First-principles data

MS2 gives Al2TeS [P4/mmm] (remark: doubtful: it includes the strain energy of another functional's geometry) a mixing energy relative to AlTe and AlS in the Fm-3m structure of 81.27 meV atom⁻¹. DFT (PBEsol) predicts that Al4Te3S [Pm-3m] (remark: doubtful: the cell and its end members may not have kept one structure) has a mixing energy relative to AlTe and AlS in the Fm-3m structure of 66.85 meV atom⁻¹.